GeSb₂Te₄ (No. 119) was studied in PBEsol, where its average volume per atom equals 30.5 A^3/atom.

Within PBE+D3, SnNCl (P3m1) (-2% uniaxial strain along [1-100]) is found to have a computed band gap of 0.70 eV.